B2GP-PLYP-D3(BJ)//ωB97X-D3(BJ) predicts that gaseous AlMe2F (name: fluorodimethylaluminium) (remark: not checked against measurements; the ion is at best metastable) has an adiabatic electron affinity Eea of 0.04 eV and an anion VDE of 0.85 eV. ωB97M-V//ωB97X-D3(BJ) predicts that gaseous Ni(vtms)(CO) (name: carbonyl(vinyltrimethylsilane)nickel) (remark: not checked against measurements) has an adiabatic electron affinity Eea of 0.61 eV. ωB97M-V//ωB97X-D3(BJ) predicts that gaseous LiF (name: lithium fluoride) has an adiabatic electron affinity Eea of 0.21 eV. B2GP-PLYP-D3(BJ)//ωB97X-D3(BJ) predicts that gaseous SiMe (name: methylsilicon) has an adiabatic electron affinity Eea of 0.75 eV.